Calculated properties

| Formula | Space group | Case | Functional | Result |
|---|---|---|---|---|
| Cd3MgS2Te2 | Pmm2 | +1.6% biaxial strain in the (100) plane | HSE06 hybrid DFT | calculated Eg^dir 1.619 eV |
| Pb3S2Te | P-3m1 | - | PBE0 | calculated Eg^dir 1.351 eV |
| C8H6O4 | P-1 | at 4 GPa | TASK | calculated Eg^dir 3.061 eV |
| PTlF6 | R-3 | - | HSE06 hybrid DFT | calculated Eg^dir 7.381 eV; direction-averaged hole mass mh (harmonic mean) 3.669 m_e |